Computed values

crystal, case, method, remark, core-level Te 3d binding-energy shift (relative to Te on Si's site at charge +2) [eV]
diamond cubic elemental silicon, "Te–vacancy pair, charge -2, atom: Te with 6 Si at 2.86 Å, part of the defect", HSE06 ΔSCF on r²SCAN geometries, "such values missed their lab check, which had only other elements; one k-point can split like atoms by about 0.3 eV", -1.97